Simulation summary

formula  system  theory  remark  energy relative to AbC AcA stacking [meV per unit cell]  interlayer spacing between the facing atomic planes [Å]  electrostatic potential step (vacuum above minus below) [mV]
antiparallel bilayer of H-WTe2 on ZrS2 midway between AbC AcA and AbC BaB stacking  bottom-up stacking notation, uppercase anions, strained into a commensurate 1×1 cell  r²SCAN+rVV10  not checked against measurements; rough, as the gap is nearly or fully closed  28.16  3.392  449.4
antiparallel bilayer of H-WTe2 on PtS2 with its upper layer shifted 5/6 of the cell's long diagonal from AbC CbC stacking  sites lettered from the bottom, anions in capitals, strained to a common lattice, AbC AcA is at 1/3  r²SCAN+rVV10  not checked against measurements  70.93  3.676  187.2